Calculated properties

Within RPBE//rev-vdW-DF2, atomic H adsorbed on Rh(111) precovered with 1.3 (Cp) per nm² (1.57 nm² cell) (remark: the same calculation in rev-vdW-DF2 missed its lab check on clean surfaces; the clean surface's cell may differ in width) is found to have a change in adsorbate binding energy from the clean surface (positive = weakened, negative = strengthened) of 0.00 eV.
Within r2SCAN+rVV10//rev-vdW-DF2, Mo(N(CH3)2)4 adsorbed on Mo(110) precovered with 9.1 O per nm² (1.75 nm² surface supercell) (remark: the same calculation in rev-vdW-DF2 missed its lab check on clean surfaces; an adsorbed state may be short-lived) is found to have a change in adsorbate binding energy from the clean surface (positive = weakened, negative = strengthened) of 0.57 eV.
Ru(acac)2(CO)2 adsorbed on Ru(0001) precovered with 15.7 Si per nm² (1.59 nm² cell, acac: acetylacetonate) was studied in optB88-vdW//rev-vdW-DF2 (remark: the same calculation in rev-vdW-DF2 missed its lab check on clean surfaces; the search may have missed a lower arrangement of the layer; it binds differently on the clean surface), where its change in adsorbate binding energy from the clean surface (positive = weakened, negative = strengthened) equals 1.67 eV.
Al(CH3)3 adsorbed on Al/Ni-terminated NiAl(110) precovered with 1.2 iPr-amd per nm² (1.64 nm² cell, iPr-amd: N,N'-diisopropylacetamidinate) was studied in r2SCAN+rVV10//rev-vdW-DF2 (remark: the same calculation in rev-vdW-DF2 missed its lab check on clean surfaces; the clean surface's cell may differ in width), where its change in adsorbate binding energy from the clean surface (positive = weakened, negative = strengthened) equals 0.33 eV.
Within RPBE//rev-vdW-DF2, RuF3 adsorbed on F-precovered (11.2 nm⁻²) Al-terminated RuAl(100) (simulation cell of 1.07 nm² in the surface plane) (remark: the same calculation in rev-vdW-DF2 missed its lab check on clean surfaces; the surface itself rearranges; the layer rearranges into a higher form than its reference, and a lower one may exist; an adsorbed state may be short-lived) is found to have a change in adsorbate binding energy from the clean surface (positive = weakened, negative = strengthened) of 3.64 eV.
Within r2SCAN+rVV10//rev-vdW-DF2, SiHCl$_{3}$* on Si-terminated C54-TiSi$_{2}$(111) precovered with 8.8 Si*/nm² (1.36 nm² surface supercell) (remark: the same calculation in rev-vdW-DF2 missed its lab check on clean surfaces; a pose with a barely broken bond is lower; an adsorbed state may be short-lived) is found to have a change in adsorbate binding energy from the clean surface (positive = weakened, negative = strengthened) of 0.00 eV.
CH$_{2}$CHCH$_{2}$ adsorbed on Ir(111) with a precoverage of 3.7 CH$_{3}$C nm⁻² (1.61 nm² surface supercell) was studied in r2SCAN+rVV10//rev-vdW-DF2 (remark: the same calculation in rev-vdW-DF2 missed its lab check on clean surfaces; the clean surface's cell may differ in width), where its change in adsorbate binding energy from the clean surface (positive = weakened, negative = strengthened) equals 0.40 eV.
Within rev-vdW-DF2, atomic H adsorbed on Al-terminated θ-CuAl2(001) precovered with 2.7 (Cp) per nm² (1.83 nm² surface supercell) (remark: this method missed its lab check on clean surfaces; the clean surface's cell may differ in width) is found to have a change in adsorbate binding energy from the clean surface (positive = weakened, negative = strengthened) of 0.06 eV.
Sc(CH3NC(CH3)NCH2) adsorbed on Al/Sc-terminated Al3Sc(111) precovered with 12.1 N per nm² (1.16 nm² cell) was studied in RPBE//rev-vdW-DF2 (remark: the same calculation in rev-vdW-DF2 missed its lab check on clean surfaces; the surface itself rearranges; the layer rearranges into a lower form than its reference; the layer has a lower arrangement that the search missed; may include a further rebuilding of the surface; it binds differently on the clean surface), where its change in adsorbate binding energy from the clean surface (positive = weakened, negative = strengthened) equals -2.86 eV.